Computed values

Compound  Space group  Functional  Reflectance (450 nm) [%]  Reflectance (550 nm) [%]  Reflectance (633 nm) [%]  Reflectance (650 nm) [%]
rhombohedral PdPt2Au  R-3m, #166  r²SCAN  65  69  72  73
Mn2TiGe  Fm-3m  r²SCAN  50  48  54  55
rhombohedral FePd3  R-3m, #166  r²SCAN  62  62  65  66
LaInAl3  Imma  r²SCAN  68  70  70  70
orthorhombic FeCo  Imma, #74  r²SCAN  49  49  51  51
cubic Ag3Ga8  Pm-3m, #221  r²SCAN  80  81  83  83
orthorhombic Y4RhPd3  Pmm2, #25  r²SCAN  47  51  53  54
tetragonal Sn5AsSe4  I4/m, #87  r²SCAN+rVV10  67  67  63  61
MgCu2-type CeOs2  -  r²SCAN  61  58  60  62
Sr2Ge3Si  Fmmm  r²SCAN  43  41  45  46
rhombohedral Zr2Co3Pt  R-3m, #166  r²SCAN  57  59  61  61
cubic TiWMoMn  F-43m, #216  r²SCAN  59  57  57  57